Formula	Case	Method	Remark	Result
amorphous In-Ga-Zn oxide (In:Ga:Zn = 4:2:3)	O atom (bonded to 2 In and 1 Ga at 1.83 to 2.14 Å), defect-free, quenched sample 4	r2SCAN	such values missed their lab check; a learned potential made the glass	C_Q (e²qQ/h) of ¹⁷O 4.90 MHz; EFG asymmetry parameter η 0.13
amorphous indium gallium zinc oxide with an atomic ratio of In:Ga:Zn = 2:2:1	O atom (bonded to 2 In and 2 Ga; 3.51 Å from the defect) at interstitial H (charge +1; as a hydroxyl; nearest metals Ga at 2.4 Å, Ga at 2.4 Å, In at 2.9 Å, In at 3.1 Å and Ga at 3.1 Å)	HSE06 on r2SCAN geometries	such values missed their lab check; a learned potential made the glass	C_Q (e²qQ/h) of ¹⁷O 3.69 MHz